Simulation summary

| formula | symmetry | system | theory | remark | result |
|---|---|---|---|---|---|
| triclinic C18H16N2O4 | P-1, #2 | -2% biaxial strain in the (100) plane | PBEsol0 | - | calculated energy gap 4.2 eV |
| monoclinic Ge7Se6Te | C2/m, #12 | - | PBEsol | - | E_f -0.2 eV/atom |
| rhombohedral Ge3Si6C | R3m, #160 | +1% biaxial strain in the (0001) plane | HLE17 | - | DOS within ~0.2 eV of EF 0.039 states/eV per atom |
| In4AlP4Sb | Imm2 | -3% biaxial strain in the (001) plane | PBEsol | - | median optical transition energy E_med 3.867 eV; E_strain 13.47 meV/atom; mean in-plane stress (negative in compression) -2.855 GPa |
| PbZn2O3 | Immm | - | HSEsol | - | calculated energy gap 2.7 eV |
| monoclinic XeF3 | P21/c, #14 | - | HSE06+D3 | - | calculated energy gap 5.0 eV |
| Cs4Pb4I3Cl9 | Pm | +2% biaxial strain in the (100) plane | PET-OMat-S (machine-learned potential) | - | E_strain 1.680 meV/atom; mean in-plane stress (negative in compression) 0.329 GPa |
| LiCaLuF6 | P3 | - | SG4 | - | calculated direct gap Eg,dir 7.842 eV |
| hexagonal Ti2ZrC | P63/mmc, #194 | - | HSE06 | - | bulk elastic modulus 134 GPa |
| rhombohedral BiSbSeTe2 | R3m, #160 | - | SCAN+rVV10 | - | E_f -0.2 eV/atom |
| rhombohedral Ca2ZnSO6 | R-3, #148 | - | mTASK | - | average electron effective mass 0.50 m_0 |
| cubic tin ditelluride | Pa-3, #205 | +1.5% biaxial strain in the (111) plane | r2SCAN | doubtful | DOS within ~0.4 eV of EF 0.499 states/eV per atom |
| monoclinic Cd5Hg2STe6 | Cm, #8 | - | HSE06 | - | volume 34 Å^3/atom |
| tetragonal AgCuIn | I4/mmm, #139 | - | MS-PBEl | - | volume 18 Å^3/atom |
| cubic WIrCoCu | F-43m, #216 | at 6 GPa | r2SCAN | - | volume 13 Å^3/atom |
| cubic Cr3Ge | Pm-3n, #223 | +0.5% uniaxial strain along [111] | r2SCAN | - | DOS within ~0.2 eV of EF 0.719 states/eV per atom; E_strain 0.298 meV/atom; uniaxial stress σ (positive in tension) 1.714 GPa |